Computed values

## 4H-SiC (P63mc), Ge on Si's site, 4H polytype, charge 0, on the Si site with 4 C at 1.89 to 1.90 Å
r2SCAN results
remark: such values missed their lab check; the frozen core may make Si's shifts 10 to 20% too large
initial-state Si 2p core-level shift (CLS) in binding energy vs. pristine bulk, mean over 11 atoms 3.1 Å from the defect centre: -0.03 eV

## baddeleyite-type hafnia, Hf vacancy (VHf), charge -1, spin 1/2, about C1 symmetry, nucleus: Hf with 7 O at 2.05 to 2.24 Å, 5.77 Å from the atom with the most spin
r2SCAN on HSE06 geometries results
remark: the state is in doubt; the isotropic part lacks core polarization
isotropic component of the ¹⁷⁷Hf hyperfine tensor: 1.38 MHz
axial hyperfine constant b of hafnium-177 with A∥ = a + 2b: 0.11 MHz